Calculated properties

compound & case & functional & remark & result \\
\hline
clean, distorted cubic TaN(100) surface & surface Ta atom (bonded to 5 N, and to O and C of the adsorbate; 0.6 Å below the adsorbate-free surface's top heavy atom; one of 2 alike) beside intact adsorbed Mo(CO)6, coverage 0.65 per nm² & r2SCAN+rVV10 & the thin slab distorts; the surface is metastable, as it has a lower form & shortest Ta–N bond 2.21 Å; longest Ta-N bond distance 2.28 Å; Ta–O(ads) bond length 2.10 Å; Ta–C(ads) bond length 2.47 Å \\
bare Rh(111) & Ta atom (bonded to 5 N, and to 2 Rh of the surface) of intact adsorbed Ta(NMe2)5, coverage 1.01 per nm² & r2SCAN+rVV10 & at best metastable, as a reacted form is lower & shortest Ta–N bond 2.07 Å; longest Ta-N bond distance 2.34 Å; shortest adsorbate–surface Ta–Rh distance 2.69 Å; d_max(Ta–Rh) to the surface 2.76 Å; height above the topmost non-hydrogen atom of the adsorbate-free surface 2.5 Å \\